1. amorphous In-Ga oxide (In:Ga = 3:1), Ga atom (neighbours O at 1.81, 1.84, 1.85 and 1.92 Å; nearest metal In at 3.09 Å; 2.06 Å from the defect) at an O vacancy (charge +2; the missing O was bonded to 1 In and 2 Ga; nearest metals Ga at 2.1 Å, In at 2.3 Å, Ga at 2.8 Å, In at 3.4 Å and Ga at 3.4 Å): LAK ΔSCF on r2SCAN geometries (remark: not checked against measurements; a learned potential made the glass; includes a lasting rearrangement of the glass; without the cell's charged background, about 0.2 eV higher per unit of positive charge) ΔEB(Ga 2p) with respect to the pristine-film Ga average 0.39 eV
2. gaseous HfF2(NH2), name: amidodifluorohafnium: B2GP-PLYP-D3(BJ)//ωB97X-D3(BJ) (remark: not checked against measurements) IE_v 7.41 eV, adiabatic ionization potential 7.18 eV, VEA 0.78 eV, adiabatic EA 0.82 eV, vertical detachment energy of the anion 1.06 eV
3. clean Cu(111) surface, (cyclopentadienyl)tris(dimethylamido)hafnium adsorbed on a full inhibitor layer of methanesulfonic acid (bound by MeSO3H → CH3SO3* + ½ H2; 5.4 per nm²), less one molecule per cell,, lateral cell area: 1.48 nm²: rev-vdW-DF2//r2SCAN+rVV10 (remark: not checked against measurements; the reference layer relaxed to a lower form) E_ads of the molecule (negative = bound) -0.72 eV
4. H-covered Si(001)-2×1, reaction GaCl3(g) + H* → GaCl2* + HCl(g) (exchange with a surface group; the two bonds swap partners) at a surface Ge atom next to Si, 2.36 nm² slab cell: transition-state theory on ωB97M-V//r2SCAN+rVV10 (remark: not checked against measurements) common logarithm of the barrier-crossing frequency per free site, in s⁻¹, from the gas at 1 Torr and 400 °C -2.8, common logarithm of the barrier-crossing frequency per free site, in s⁻¹, from the gas at 1 Torr and 600 °C -1.5, common logarithm of the barrier-crossing frequency per free site, in s⁻¹, from the gas at 1 Torr and 800 °C -0.7, common logarithm of the barrier-crossing frequency per free site, in s⁻¹, from the gas at 1 Torr and 1000 °C -0.1, base-10 logarithm of the rate constant (s⁻¹) at 400 °C, with the adsorbed state as the initial state 3.5, base-10 logarithm of the rate constant (s⁻¹) at 600 °C, with the adsorbed state as the initial state 5.7
5. a shorted capacitor of polar (Pca21) Hf0.5Zr0.5O2 (111) between Si-ended CoSi2(111) electrodes, 6 cation planes thick, ordered alloy, fluorite-type CoSi2 strained to fit the film, abrupt single-domain model, polarization counted from cubic fluorite: LDA on r2SCAN+rVV10 geometries (remark: the same calculation in r2SCAN+rVV10 missed its lab check; includes any change in the interface's bonding) ferroelectric modulation of the electron barrier height (polarisation away from minus towards the electrode) -0.05 eV
6. m-HfO2, P incorporated on the O sublattice, charge -1, on the O site with 3 Hf at 2.04 to 2.14 Å, atom: P with 5 Hf at 2.38 to 3.06 Å and 8 O at 2.72 to 3.07 Å, part of the defect: r²SCAN ground-state partial charge on phosphorus from Bader analysis -1.33 e
7. β-Si3N4(0001) surface terminated with 6.0 NH2 and 6.0 NH per nm², band of the N-H stretch of hydrogen-bonded NH bonded to two Si (the lower in wavenumber of 2 such; one mode per cell) at the reacting site after the step N-H* + SiH2I2 → N-SiH2I* + HI, lateral cell size 1.5 nm²: rev-vdW-DF2 (remark: such values missed their lab check in r2SCAN+rVV10; the product may have lower forms) harmonic frequency ω 3103 1/cm
8. Ta (Im-3m, cubic), unsupported 0.66-nm-thick nanosheet with (100) faces, made, 4-atomic-layer-thick film: RPBE on rescaled r2SCAN geometries (remark: not checked against measurements) excess energy with respect to bulk at 0 K 0.889 eV atom⁻¹, surface excess energy based on nominal area at 0 K 2.55 J/m²
9. diffusion of the Ni self-interstitial along the (011) twin boundary in MnP-type NiSi: r²SCAN (remark: not checked against measurements) defect segregation energy with respect to bulk NiSi (negative = bound) -0.21 eV
10. [Ru(cyclo-CH2CHCHCHCHCH)(CO)3] adsorbed on the (0001) surface of ruthenium: RPBE//rev-vdW-DF2 (remark: the same calculation in rev-vdW-DF2 missed its lab check; some starts fell apart, so it may be short-lived) reaction energy to form it from solid ruthenium and gaseous CH4, H2O and H2 12.34 eV
11. clean Rh(111) surface, surface Rh atom (bonded to 9 Rh, and to O of the adsorbate; level with the adsorbate-free surface's top heavy atom; one of 3 alike) beside intact adsorbed OH, coverage = 1.01/nm2: PBEsol ΔSCF on r2SCAN+rVV10 geometries binding energy of the Rh 3d5/2 photoemission line (zero at the Fermi level, calibrated using one measured line) 306.91 eV, XPS chemical shift of Rh 3d5/2 from the substrate component -0.31 eV
12. NbF3/NbSi2(10-12) (Si-terminated): RPBE//rev-vdW-DF2 (remark: the same calculation in rev-vdW-DF2 missed its lab check on binding energies; the surface itself rearranges; some starts fell apart, so it may be short-lived) Gibbs free energy change on adsorption (harmonic) at 200 °C and 10 Pa -0.90 eV, Gibbs free energy change on adsorption (harmonic) at 300 °C and 10 Pa -0.60 eV, Gibbs free energy change on adsorption (harmonic) at 400 °C and 10 Pa -0.31 eV
13. monoclinic (P21/c) Hf0.5Zr0.5O2 with Ge on 3.12% of the cation sites, stress-free, one quasi-random Zr16Hf15GeO64 cell: GGA-PBEsol (remark: not checked against measurements) shortest cell edge in the pseudocubic setting 5.106 Å, intermediate-length cell edge in the pseudocubic setting 5.171 Å, longest edge of the pseudocubic cell 5.298 Å
14. α-cristobalite SiO2(101) with 4.9 single silanols per nm², reaction O-Zr(NMe2)3* + H2O + H2O → O-Zr(NMe2)2(OH)* + HNMe2 + H2O (co-reactant's ligand exchange; following O-H* + Zr(NMe2)4 → O-Zr(NMe2)3* + HNMe2; the grafted Zr is bonded to one O and one OH of the surface), 1.63 nm² cell: r2SCAN+rVV10 (remark: this method missed its lab check on barriers; a barrierless path may exist) Ea (relative to the adsorbed state) 0.21 eV, transition state energy with respect to the isolated reactants -1.15 eV, energy barrier of the reverse surface reaction, from adsorbed products 0.61 eV, ΔE‡_overall, largest rise from any state to a subsequent one, desorption step included 1.16 eV
15. gas-phase ion-pair formation e⁻ + In(MeCp)Me2 → InMe2⁺ + MeCp⁻ + e⁻: B2GP-PLYP-D3(BJ)//ωB97X-D3(BJ) (remark: not checked against measurements) thermochemical onset at 0 K 6.75 eV
16. reaction of H2O2 with GeCl3–OGeH3 (model compound for GeO2) in water that cleaves the Ge–O linkage but not the reagent's O–O bond, associative attack at 1 molar etchant, with 3 more water molecules included explicitly: LC-ωPBE-D3(BJ)/SMD//B3LYP-D4 (remark: this method missed its lab check; in ωB97M-V/SMD it lies below a neighboring minimum, so is no barrier from that side) free energy ΔG at 25 °C of transition state 5 (transfer of hydrogen) relative to the free reactants 58.6 kJ/mol, Gibbs energy of the sixth transition state relative to the separated reactants (H transfer, 25 °C) 57.0 kJ/mol